crystal & symmetry & case & theory & remark & result \\
\hline
rhombohedral Y$_2$GaC & R$\bar{3}$m & - & DFT (LDA) & - & density of states within about 0.2 eV of the Fermi level 0.885 states/eV per atom; mean Fermi velocity 3.243 10⁵ m/s \\
rhombohedral ordered Ga$_{0.8}$Al$_{0.2}$P$_{0.6}$As$_{0.4}$ & R3m & -3% biaxial strain in the (10-10) plane & DFT-PBEsol & without LO-TO splitting & top optical phonon 445 cm⁻¹ \\
tetragonal ReNi$_8$ & I4/mmm & - & DFT-PBEsol & - & volume 10.8 Å³ per atom \\
orthorhombic VMnIrNi & Pmmm & - & PBEsol+DMFT & - & largest lasting moment of a d shell in the paramagnet 2.248 μB; largest instantaneous moment of a d shell 2.875 μB \\
Rb2TeBr5Cl & I4 & - & r2SCAN+D3(BJ)-ATM & - & hole mass (harmonic mean over directions) 1.501 m_e \\
tetragonal HfAl$_2$Mn$_3$ & P4/mmm & +5.4% shear strain between [100] and [001] & TASK & - & density of states within about 0.2 eV of the Fermi level 0.555 states/eV per atom; spin polarisation near the Fermi level -39.97 %; largest spin moment on one atom 3.697 μB \\
monoclinic Na$_2$In$_3$Br$_5$ & C2/m & - & DFT-r2SCAN & - & static permittivity 22.6 \\
monoclinic Hg$_3$In$_3$As$_2$PSe$_3$ & Cm & +1.5% biaxial strain in the (010) plane & DFT-HSE06 & - & volume 29.0 Å³ per atom \\
Ba3Ti2O7 & I4/mmm & - & DFT-PBEsol & - & theoretical smallest direct gap 1.928 eV \\
trigonal Cd$_2$Al$_2$Se$_3$Te$_2$ & P$\bar{3}$m1 & on the lattice of Mg2Al2Se3Te2 & LDA+U & - & lowest optical phonon at the zone centre (negative if imaginary) 28.65 cm⁻¹ \\
orthorhombic Cd$_5$MgS$_4$Se$_2$ & Pmm2 & - & DFT-r2SCAN & - & hole mass (harmonic mean over directions) 0.389 m_e \\
Ta2Co & I4/mcm & -2% biaxial strain in the (110) plane & DFT-r2SCAN & - & strain normal to the (110) plane 2.264 % \\
tetragonal SrMoIr & P4/nmm & - & DFT (LDA) & - & density of states within about 0.2 eV of the Fermi level 0.835 states/eV per atom \\
tetragonal IrCo$_2$Ga$_3$ & P4/mmm & - & DFT-r2SCAN & - & density of states within about 0.4 eV of the Fermi level 0.364 states/eV per atom; spin polarisation near the Fermi level 13.50 %; highest zone-centre vibration of the computed cell 263.9 cm⁻¹; largest spin moment on one atom 0.765 μB \\
YPd2As2 & P-3m1 & on the lattice of YCu2As2 & AM05 & - & density of states within about 0.2 eV of the Fermi level 0.505 states/eV per atom \\
Ba2ZnH6 & P-3m1 & - & DFT-r2SCAN & - & volume 13.4 Å³ per atom \\